Calculated properties

crystal & space group & method & Fermi-level density of states [per eV per atom] \\
\hline
Ge2 La1 Y1 & Amm2, #38 & DFT-r2SCAN & 0.55 \\
Fe19GaN5 & P4/m & DFT-r2SCAN & 0.53 \\
Sb3 Zr5 & Pnma, #62 & DFT-r2SCAN & 0.58 \\
B2 Ga1 Ir5 Mn2 & P4/mbm, #127 & DFT-r2SCAN & 0.23 \\
Mo2 Ni1 P4 V1 & P$\bar{3}$m1, #164 & DFT-r2SCAN & 0.34 \\
Cu3 Ge4 Mg1 Sr2 & P$\bar{4}$m2, #115 & DFT-r2SCAN & 0.39 \\
Ga4 Rh5 Ti1 & P4/mmm, #123 & DFT-r2SCAN & 0.38 \\
Au5 Pd6 V1 & Immm, #71 & DFT-r2SCAN & 0.41 \\
VTe2 & C2/m & r2SCAN+rVV10 & 0.47 \\
Ga1 Mn2 Pd8 & Immm, #71 & DFT-r2SCAN & 0.46 \\
Au2 Cu4 Sr3 & C2/m, #12 & DFT-r2SCAN & 0.35 \\
Au6 Ga2 Sr1 & C2/m, #12 & DFT-r2SCAN & 0.30 \\
In1 Sr1 Zn3 & I4mm, #107 & DFT-r2SCAN & 0.43 \\
B1 La2 Ni6 & R$\bar{3}$m, #166 & DFT-r2SCAN & 0.31 \\
Ba2 Cr1 S3 & Pnma, #62 & r2SCAN+rVV10 & 0.41 \\
Ba3BiSc2O9 & P-3m1 & DFT-r2SCAN & 0.32 \\
Bi1 Ca2 F2 & I4/mmm, #139 & DFT-r2SCAN & 0.12 \\
Ga4 Pt3 Sn1 Sr2 & P$\bar{4}$m2, #115 & DFT-r2SCAN & 0.46 \\
Ga2 Ir3 S2 & R$\bar{3}$m, #166 & DFT-r2SCAN & 0.50 \\
Fe1 Ni5 Pd12 & Cmmm, #65 & DFT-r2SCAN & 0.72 \\
Ge3 Sc2 Zn3 & Pmmm, #47 & DFT-r2SCAN & 0.33 \\
Ga1 La2 Ni1 & P2$_{1}$/m, #11 & DFT-r2SCAN & 0.85 \\
Li6Ce4F19 & I23 & r2SCAN+U & 0.61 \\
La1 Pd2 Y1 & Amm2, #38 & DFT-r2SCAN & 0.62 \\